Calculated properties

## wurtzite AlN in P63mc, Co on Al's site, net spin 5 μB at charge +1 and 4 μB at charge 0
r²SCAN results
remark: this method missed its lab check
transition level above valence band (+1/0): 0.55 eV
transition level below conduction band (+1/0): 4.35 eV

## bare InP(110), surface In atom (bonded to 3 P, and to N of the adsorbate; 0.4 Å below the adsorbate-free surface's top heavy atom) beside the adsorbed product of the step Ti(NMe2)4 → Ti(NMe2)3* + NMe2*, coverage 0.68 per nm²
r2SCAN ΔSCF on r2SCAN+rVV10 geometries results
remark: its lab check passed, but had no case like this; its calibration, in a metal, may not carry over; the product may have lower forms
core-level In 3d5/2 binding energy (from the vacuum level of the adsorbate-free surface, calibrated to one measured line): 449.19 eV

## α-cristobalite SiO2(101) with 4.9 single Si-OH groups per nm², reaction O-H* + Co(iPr-amd)2 → O-Co(iPr-amd)* + HiPr-amd (first ligand exchange; iPr-amd = N,N'-diisopropylacetamidinato), 1.63 nm² cell
ωB97M-V//r2SCAN+rVV10 results
remark: r2SCAN+rVV10 missed its lab check on barriers; a spin crossing wasn't calculated; its electronic state is in doubt
activation barrier (from the adsorbed state): -0.06 eV

## pristine (111) facet of Ag, ordered monolayer of the phosphonic acid C4H11O3P (R-PO(OH)2 → RPO3* + H2, R = butyl), 3.97 molecules per nm², 2 per cell
BEEF-vdW on rev-vdW-DF2 geometries results
remark: this kind of calculation missed its lab check; such changes were mostly too negative
change in work function on coating: 0.83 eV